First-principles data

ordered Ge$_{0.4}$Si$_{0.6}$ (110) surface in #15, H-terminated 9.4 Å slab
functional: r²SCAN
surface energy referenced to the bulk and molecular H$_2$: 0.310 J/m^2

rhombohedral LaGaO$_3$, P substitutional on O (P$_\text{O}$), with 4.17% phosphorus
functional: LDA
remark: doubtful
theoretical energy gap between occupied and unoccupied states: 0.023 eV

Ru$_3$CuAl$_8$ (010) surface in #71, 4.2 Å thick
functional: HSE06
theoretical band-gap energy: 0.00 eV

Nb$_3$VRu$_4$ in #123, neutral vacancy on the Nb sublattice (v$_\text{Nb}$) (12-fold site), supercell of 32 atoms
functional: r2SCAN+rVV10
electronic DOS in a window of about ±0.4 eV centered on the Fermi energy: 0.854 states/eV per atom

AgSn$_5$Sb$_4$ (100) surface in #139, 9.0 Å thick
functional: PET-MAD-S 1.6 (machine-learned potential)
surface formation energy: 0.36 J/m^2

Dy2IrRu3Si4 in C222
functional: PET-OMat-S (machine-learned potential)
G$_{Hill}$: 86.56 GPa
VRH Young's modulus: 220.1 GPa
largest normal-mode wavenumber at the simulation cell's Brillouin-zone center: 415.3 cm-1
Poisson's ratio (Voigt–Reuss–Hill average): 0.272
longitudinal wave velocity of the polycrystalline aggregate: 5.447 km s⁻¹
polycrystalline shear wave velocity: 3.051 km s⁻¹

Ti3AgTe6 in R-3, (11-20) surface, 6.6 Å film
functional: PET-OMAD-S (machine-learned potential)
surface formation energy: 0.46 J/m^2

Sc$_3$Co$_2$Zn$_3$ in #189
functional: HISS
electronic DOS in a window of about ±0.4 eV centered on the Fermi energy: 0.506 states/eV per atom

HfZrTaSe$_6$, isolated sheet
functional: r²SCAN
electronic DOS in a window of about ±0.4 eV centered on the Fermi energy: 0.378 states/eV per atom

SrAu3Si2 in P-1
functional: r2SCAN+SOC
electronic DOS in a window of about ±0.4 eV centered on the Fermi energy: 0.355 states/eV per atom

Hf$_2$TaNbC$_4$ in #166, neutral native C interstitial (C$_\text{i}$), supercell of 32 atoms
functional: r²SCAN
largest displacement of a host atom: 0.291 angstrom

wurtzite-stannite Cu2CdGeS4 in Pmn21
functional: mBJ
theoretical widest DOS gap near the Fermi level E$_F$: 1.160 eV
theoretical energy gap between occupied and unoccupied states: 1.160 eV
expt.: band gap 2.0 eV (wurtz-stannite, 300 K, average or recommended value)

KNaLa2Sn4O12 in I4/mmm
functional: MACE-MPA-0 (machine-learned potential)
largest normal-mode wavenumber at the simulation cell's Brillouin-zone center: 750.6 cm-1

beta-GaSe in P63/mmc, Ni substituting for Ga, 1 in 16
functional: TM
remark: doubtful: the run may have ended in a false, metastable or unconverged electronic or spin state
theoretical widest DOS gap near the Fermi level E$_F$: 0.663 eV
theoretical energy gap between occupied and unoccupied states: 0.000 eV
expt.: undoped GaSe (hexagonal, P63/mmc): band gap 2.09 eV

TaRh$_3$ in #194
functional: r2SCAN+SOC
electronic DOS in a window of about ±0.2 eV centered on the Fermi energy: 0.651 states/eV per atom

VMoS$_2$TeSe in #6
functional: r2SCAN+D3(BJ)
remark: doubtful: it includes the strain energy of another functional's geometry
enthalpy of formation: -0.80 eV/atom